Calculated properties

DD-r2SCAN gives Sc_Mg–H_i in magnesium oxide (in its lowest form at each charge) (remark: not checked against measurements) a relaxation volume ΔV_rel of the 0 charge state of 11.3 Å³, a slope of the defect formation energy versus biaxial strain in the (001) plane (tensile positive) for charge state 0 of -178 meV/%, a dE_f/dε for uniaxial stress ∥ [110] (ε > 0 in tension, q = 0, min. over orientations) of -84 meV/% and a maximum ∂E_form/∂ε over orientations, uniaxial tension along [110] with lateral relaxation, charge state 0 of -83 meV/%.

HSE06 gives Si_Al–Zr_Al in aluminum nitride (charge 0, spin 1, about C1 symmetry, nucleus: Al with 4 N at 1.87 to 1.92 Å, 2.88 Å from the atom with the most spin) an aluminum-27 nuclear quadrupole coupling eQV_zz/h of -2.14 MHz, a ηQ of 0.32, a spin-up minus spin-down electron count in the atom's Voronoi cell of 0.053 electrons, an integrated s spin density inside the atomic PAW sphere of 0.002 electrons, a l = 1 component of the spin population in the atom's PAW sphere of 0.002 electrons and a d-orbital spin population in the atom's PAW sphere of 0.011 electrons.

optB88-vdW//rev-vdW-DF2 predicts that OH* + * → H* + O* on Al/Ru-terminated RuAl(110), with * a surface site (remark: the same calculation in rev-vdW-DF2 missed its lab check) has a forward activation barrier from the adsorbed reactant of 0.81 eV.

r2SCAN gives AlP (F-43m) with 6.25% of the P atoms replaced by Se (1.5×10²¹ cm⁻³) (periodic array of neutral dopants, at the undoped r2SCAN lattice, no spin-orbit coupling) (remark: not checked against measurements) a host-core-aligned shift of the valence band maximum (VBM) with doping of -0.112 eV, a Bloch character retained by the valence band edge of 98 %, a selenium character of the valence band edge of 2.8 %, a doping-induced conduction band edge shift (aligned at the host cores) of -0.069 eV, a conduction-band-edge spectral weight after doping of 99 % and a proportion of the CBM wavefunction residing on Se of 3.2 %.